* Hf2Co3InSn in R3m: r²SCAN bulk modulus B 130 GPa